Compound & Space group & Functional & Result \\
\hline
Ag3 Hf1 S4 & P-43m & vdW-DF2 & νH 0.353; aggregate compressional wave velocity VP 2.628 km/s; polycrystalline transverse sound velocity 1.254 km/s; Debye characteristic temperature from elastic data 131.9 K \\
Cd1 Se1 Te4 Zn4 & R3m & HISS & elastic constant C13 30.54 GPa; elastic constant C33 99.65 GPa; elastic constant C44 20.94 GPa; νH 0.298; aggregate compressional wave velocity VP 3.857 km/s; polycrystalline transverse sound velocity 2.070 km/s \\